DFT results

When a vacuum-separated HfO2 (101) slab containing 8 cation planes and constructed from the non-centrosymmetric orthorhombic structure (space group Pca2_1) (polar c axis, 1 O replaced with Cl (2 Cl per O) on each face of a 36 Å² surface cell) is calculated with LDA on r2SCAN+rVV10 geometries (remark: not checked against measurements; includes the effect of the field from its faces' net charge; it may have no barrier to the lower form; only metastable), the surface excess energy per unit area, averaged over the top and bottom surfaces and referenced to the crystal and free HCl and H2O at 0 K is 1.010 J m-2 and the energy measured from bulk monoclinic (P21/c) and reservoirs of free HCl and H2O at 0 K is 335.4 meV per cation.
We ran r2SCAN on r2SCAN+rVV10 geometries on a vacuum-separated ZrO2 (101) slab containing 8 cation planes and constructed from the non-centrosymmetric orthorhombic structure (space group Pca2_1) (top and bottom surfaces each with 1 adsorbed HF per 37 Å² cell, polar direction c) (remark: not checked against measurements; includes the effect of the field from its faces' net charge; it may have no barrier to the lower form; only metastable) and found that its surface excess energy per unit area relative to the parent crystal and gaseous HF at 0 K, averaged over both sides is 0.700 J m-2 and its energy measured from the monoclinic (P21/c) bulk and a reservoir of free HF at 0 K is 252.5 meV per cation.